Relaxed structures from a DFT study of the reaction C2H4(g) → C2H4* (addition to dangling bonds; one C atom bonds to each site) at the two atoms of one dimer (bare Si and bare Si) on otherwise H-covered 3C-SiC(001)-2×1

They can include metastable forms and reference structures, such as a clean host or a free molecule. Learned potentials proposed many of the starting structures, and made any amorphous part.

A slab (C48H30Si64), relaxed in r2SCAN+rVV10 with the first 48 atoms held:
142
Lattice="12.311 0 0 0 12.311 0 0 0 25" pbc="T T F"
H 1.539 1.739 6
H 4.617 1.739 6
H 7.694 1.739 6
H 10.772 1.739 6
H 1.539 4.416 6
H 4.617 4.416 6
H 7.694 4.416 6
H 10.772 4.416 6
H 1.539 7.895 6
H 4.617 7.895 6
H 7.694 7.895 6
H 10.772 7.895 6
H 1.539 10.572 6
H 4.617 10.572 6
H 7.694 10.572 6
H 10.772 10.572 6
Si 1.539 1.21 7.393
Si 4.617 1.21 7.393
Si 7.694 1.21 7.393
Si 10.772 1.21 7.393
Si 1.539 4.946 7.393
Si 4.617 4.946 7.393
Si 7.694 4.946 7.393
Si 10.772 4.946 7.393
Si 1.539 7.365 7.393
Si 4.617 7.365 7.393
Si 7.694 7.365 7.393
Si 10.772 7.365 7.393
Si 1.539 11.101 7.393
Si 4.617 11.101 7.393
Si 7.694 11.101 7.393
Si 10.772 11.101 7.393
C 0 1.539 8.399
C 3.078 1.539 8.399
C 6.156 1.539 8.399
C 9.233 1.539 8.399
C 0 4.617 8.399
C 3.078 4.617 8.399
C 6.156 4.617 8.399
C 9.233 4.617 8.399
C 0 7.694 8.399
C 3.078 7.694 8.399
C 6.156 7.694 8.399
C 9.233 7.694 8.399
C 0 10.772 8.399
C 3.078 10.772 8.399
C 6.156 10.772 8.399
C 9.233 10.772 8.399
Si 3.09 0 9.527
Si 6.142 0 9.527
Si 9.245 0 9.526
Si 12.299 0 9.527
Si 3.091 3.078 9.458
Si 6.143 3.079 9.458
Si 9.246 3.077 9.454
Si 12.302 3.077 9.456
Si 3.09 6.156 9.529
Si 6.135 6.156 9.527
Si 9.241 6.155 9.525
Si 12.301 6.156 9.524
Si 3.091 9.233 9.458
Si 6.143 9.232 9.458
Si 9.246 9.234 9.454
Si 12.302 9.234 9.456
C 1.54 3.079 10.535
C 7.702 3.075 10.532
C 1.54 9.232 10.535
C 7.702 9.236 10.532
C 1.539 0 10.576
C 4.615 0 10.627
C 7.695 0 10.573
C 10.771 0 10.628
C 4.616 3.08 10.591
C 10.773 3.075 10.582
C 1.538 6.156 10.575
C 4.613 6.155 10.634
C 7.689 6.156 10.574
C 10.77 6.156 10.624
C 4.616 9.231 10.591
C 10.773 9.236 10.582
Si 1.54 1.552 11.624
Si 7.693 1.55 11.623
Si 1.541 4.605 11.626
Si 7.648 4.602 11.62
Si 1.541 7.706 11.626
Si 7.648 7.709 11.62
Si 1.54 10.759 11.624
Si 7.693 10.761 11.623
Si 4.616 1.551 11.719
Si 10.771 1.551 11.718
Si 4.616 4.608 11.733
Si 10.782 4.601 11.704
Si 4.616 7.703 11.733
Si 10.782 7.71 11.704
Si 4.616 10.76 11.719
Si 10.771 10.76 11.718
C 0.019 1.545 12.758
C 3.057 1.546 12.762
C 6.176 1.541 12.757
C 9.212 1.547 12.759
C 0.017 4.607 12.751
C 3.049 4.616 12.774
C 6.175 4.602 12.764
C 9.232 4.6 12.763
C 0.017 7.704 12.752
C 3.049 7.695 12.773
C 6.175 7.709 12.764
C 9.232 7.711 12.763
C 0.019 10.766 12.758
C 3.057 10.765 12.761
C 6.176 10.77 12.757
C 9.212 10.764 12.759
Si 8.638 6.155 13.522
Si 0.348 0 13.789
Si 2.729 0 13.791
Si 6.502 0 13.787
Si 8.883 0 13.789
Si 0.346 3.077 13.803
Si 2.727 3.078 13.811
Si 6.485 3.077 13.806
Si 8.866 3.067 13.814
Si 0.312 6.156 13.781
Si 2.715 6.156 13.816
Si 0.346 9.234 13.803
Si 2.727 9.233 13.811
Si 6.485 9.234 13.806
Si 8.866 9.244 13.814
Si 6.319 6.155 14
H 11.803 6.156 15.032
H 3.436 0 15.097
H 5.794 0 15.093
H 9.596 0 15.093
H 11.948 0 15.093
H 3.437 3.073 15.114
H 5.784 3.072 15.114
H 9.598 3.068 15.104
H 11.932 3.083 15.099
H 3.384 6.156 15.139
H 3.437 9.238 15.114
H 5.784 9.239 15.114
H 9.598 9.243 15.104
H 11.932 9.228 15.099

A slab (C50H34Si64), relaxed in r2SCAN+rVV10 with the first 48 atoms held:
148
Lattice="12.311 0 0 0 12.311 0 0 0 25" pbc="T T F"
H 1.539 1.739 6
H 4.617 1.739 6
H 7.694 1.739 6
H 10.772 1.739 6
H 1.539 4.416 6
H 4.617 4.416 6
H 7.694 4.416 6
H 10.772 4.416 6
H 1.539 7.895 6
H 4.617 7.895 6
H 7.694 7.895 6
H 10.772 7.895 6
H 1.539 10.572 6
H 4.617 10.572 6
H 7.694 10.572 6
H 10.772 10.572 6
Si 1.539 1.21 7.393
Si 4.617 1.21 7.393
Si 7.694 1.21 7.393
Si 10.772 1.21 7.393
Si 1.539 4.946 7.393
Si 4.617 4.946 7.393
Si 7.694 4.946 7.393
Si 10.772 4.946 7.393
Si 1.539 7.365 7.393
Si 4.617 7.365 7.393
Si 7.694 7.365 7.393
Si 10.772 7.365 7.393
Si 1.539 11.101 7.393
Si 4.617 11.101 7.393
Si 7.694 11.101 7.393
Si 10.772 11.101 7.393
C 0 1.539 8.399
C 3.078 1.539 8.399
C 6.156 1.539 8.399
C 9.233 1.539 8.399
C 0 4.617 8.399
C 3.078 4.617 8.399
C 6.156 4.617 8.399
C 9.233 4.617 8.399
C 0 7.694 8.399
C 3.078 7.694 8.399
C 6.156 7.694 8.399
C 9.233 7.694 8.399
C 0 10.772 8.399
C 3.078 10.772 8.399
C 6.156 10.772 8.399
C 9.233 10.772 8.399
Si 3.09 0 9.525
Si 6.142 0 9.524
Si 9.244 0 9.525
Si 12.298 0 9.526
Si 3.091 3.078 9.455
Si 6.145 3.079 9.459
Si 9.245 3.079 9.458
Si 12.3 3.078 9.456
Si 3.091 6.156 9.526
Si 6.141 6.156 9.527
Si 9.242 6.156 9.527
Si 12.299 6.156 9.526
Si 3.091 9.234 9.455
Si 6.145 9.232 9.459
Si 9.244 9.232 9.458
Si 12.299 9.233 9.457
C 1.54 3.077 10.533
C 7.7 3.082 10.541
C 1.539 9.234 10.533
C 7.7 9.227 10.541
C 1.538 0.001 10.575
C 4.615 0.001 10.625
C 7.693 0 10.571
C 10.772 -0.001 10.627
C 4.616 3.077 10.584
C 10.773 3.078 10.587
C 1.539 6.156 10.574
C 4.615 6.156 10.624
C 7.693 6.156 10.576
C 10.77 6.156 10.629
C 4.614 9.236 10.583
C 10.771 9.23 10.59
Si 1.54 1.552 11.622
Si 7.69 1.551 11.62
Si 1.545 4.603 11.62
Si 7.668 4.618 11.638
Si 1.544 7.709 11.62
Si 7.665 7.692 11.64
Si 1.54 10.76 11.621
Si 7.689 10.759 11.619
Si 4.617 1.552 11.713
Si 10.771 1.551 11.716
Si 4.626 4.605 11.716
Si 10.774 4.605 11.714
Si 4.624 7.708 11.714
Si 10.772 7.703 11.719
Si 4.616 10.761 11.712
Si 10.771 10.759 11.716
C 0.019 1.546 12.76
C 3.058 1.546 12.759
C 6.173 1.544 12.756
C 9.211 1.541 12.754
C 0.022 4.609 12.755
C 3.061 4.61 12.757
C 6.168 4.621 12.76
C 9.226 4.615 12.777
C 0.021 7.703 12.757
C 3.06 7.702 12.756
C 6.165 7.696 12.757
C 9.222 7.689 12.79
C 0.019 10.767 12.759
C 3.057 10.766 12.758
C 6.172 10.77 12.754
C 9.21 10.767 12.756
Si 8.758 6.148 13.732
Si 0.349 0.001 13.788
Si 2.731 0.001 13.787
Si 6.498 0.001 13.784
Si 8.879 -0.001 13.786
Si 0.353 3.078 13.801
Si 2.735 3.08 13.803
Si 6.483 3.089 13.794
Si 8.865 3.064 13.794
Si 0.37 6.155 13.767
Si 2.752 6.156 13.788
Si 0.353 9.236 13.798
Si 2.735 9.232 13.802
Si 6.477 9.225 13.791
Si 8.855 9.242 13.79
Si 6.331 6.164 13.977
H 3.437 0 15.094
H 5.793 0 15.092
H 9.593 -0.001 15.09
H 11.951 -0.001 15.094
H 9.582 3.047 15.098
H 3.446 3.078 15.107
H 5.792 3.074 15.108
H 11.939 3.089 15.101
H 3.44 6.157 15.103
H 11.989 6.151 15.083
H 3.444 9.234 15.107
H 5.788 9.239 15.107
H 9.562 9.232 15.104
H 11.94 9.238 15.099
H 10.188 5.243 15.487
C 9.368 5.918 15.745
H 8.455 5.447 16.105
H 10.722 7.53 16.181
C 9.728 7.123 16.308
H 9.019 7.71 16.88

A slab (C50H34Si64), relaxed in r2SCAN+rVV10 with the first 48 atoms held:
148
Lattice="12.311 0 0 0 12.311 0 0 0 25" pbc="T T F"
H 1.539 1.739 6
H 4.617 1.739 6
H 7.694 1.739 6
H 10.772 1.739 6
H 1.539 4.416 6
H 4.617 4.416 6
H 7.694 4.416 6
H 10.772 4.416 6
H 1.539 7.895 6
H 4.617 7.895 6
H 7.694 7.895 6
H 10.772 7.895 6
H 1.539 10.572 6
H 4.617 10.572 6
H 7.694 10.572 6
H 10.772 10.572 6
Si 1.539 1.21 7.393
Si 4.617 1.21 7.393
Si 7.694 1.21 7.393
Si 10.772 1.21 7.393
Si 1.539 4.946 7.393
Si 4.617 4.946 7.393
Si 7.694 4.946 7.393
Si 10.772 4.946 7.393
Si 1.539 7.365 7.393
Si 4.617 7.365 7.393
Si 7.694 7.365 7.393
Si 10.772 7.365 7.393
Si 1.539 11.101 7.393
Si 4.617 11.101 7.393
Si 7.694 11.101 7.393
Si 10.772 11.101 7.393
C 0 1.539 8.399
C 3.078 1.539 8.399
C 6.156 1.539 8.399
C 9.233 1.539 8.399
C 0 4.617 8.399
C 3.078 4.617 8.399
C 6.156 4.617 8.399
C 9.233 4.617 8.399
C 0 7.694 8.399
C 3.078 7.694 8.399
C 6.156 7.694 8.399
C 9.233 7.694 8.399
C 0 10.772 8.399
C 3.078 10.772 8.399
C 6.156 10.772 8.399
C 9.233 10.772 8.399
Si 3.089 0 9.526
Si 6.142 0 9.523
Si 9.245 0 9.525
Si 12.299 0 9.525
Si 3.088 3.077 9.454
Si 6.144 3.078 9.455
Si 9.244 3.079 9.458
Si 12.298 3.079 9.457
Si 3.091 6.156 9.524
Si 6.147 6.157 9.528
Si 9.246 6.156 9.53
Si 12.297 6.156 9.529
Si 3.09 9.235 9.453
Si 6.148 9.232 9.458
Si 9.246 9.231 9.459
Si 12.298 9.232 9.458
C 1.537 3.079 10.534
C 7.694 3.08 10.534
C 1.54 9.236 10.531
C 7.699 9.225 10.541
C 1.538 0.001 10.575
C 4.615 0 10.625
C 10.773 0 10.625
C 4.614 3.074 10.579
C 10.772 3.081 10.59
C 1.54 6.156 10.574
C 4.617 6.157 10.623
C 7.698 6.156 10.583
C 10.771 6.156 10.636
C 4.616 9.238 10.579
C 10.772 9.228 10.593
C 7.691 12.31 10.568
Si 7.691 1.549 11.616
Si 1.537 1.553 11.623
Si 1.54 4.605 11.622
Si 7.694 4.607 11.633
Si 1.545 7.711 11.618
Si 7.703 7.698 11.647
Si 1.538 10.761 11.622
Si 7.692 10.759 11.617
Si 4.615 1.551 11.713
Si 10.771 1.551 11.715
Si 4.615 4.599 11.704
Si 10.77 4.606 11.728
Si 4.618 7.715 11.704
Si 10.775 7.703 11.734
Si 4.617 10.761 11.714
Si 10.77 10.76 11.715
C 9.209 1.537 12.746
C 3.061 4.608 12.75
C 6.161 4.602 12.749
C 3.065 7.707 12.748
C 9.207 10.769 12.743
C 0.018 1.548 12.762
C 3.057 1.546 12.758
C 6.173 1.543 12.754
C 0.024 4.617 12.769
C 9.211 4.603 12.776
C 0.034 7.704 12.759
C 6.163 7.713 12.751
C 9.228 7.69 12.813
C 0.018 10.767 12.76
C 3.058 10.768 12.757
C 6.174 10.767 12.755
Si 0.348 0.001 13.79
Si 2.73 0.001 13.787
Si 6.502 0 13.784
Si 0.352 3.08 13.808
Si 2.733 3.08 13.801
Si 6.497 3.074 13.8
Si 8.881 3.056 13.799
Si 8.861 6.132 13.834
Si 0.385 6.166 13.783
Si 2.766 6.158 13.775
Si 6.485 6.159 13.774
Si 0.354 9.235 13.804
Si 2.735 9.235 13.801
Si 6.502 9.239 13.806
Si 8.885 9.255 13.815
Si 8.884 12.307 13.779
H 3.439 0.001 15.093
H 5.794 0 15.09
H 11.953 0 15.097
H 9.602 3.006 15.094
H 3.451 3.084 15.101
H 5.784 3.07 15.103
H 11.949 3.082 15.111
H 3.519 6.158 15.061
H 12.042 6.206 15.113
H 3.452 9.231 15.101
H 5.783 9.243 15.105
H 11.946 9.224 15.105
H 9.614 9.367 15.098
H 9.6 12.308 15.08
H 10.383 5.455 15.714
C 9.392 5.906 15.657
H 8.67 5.146 15.987
C 9.277 7.12 16.475
H 10.148 7.723 16.693
H 8.312 7.475 16.813
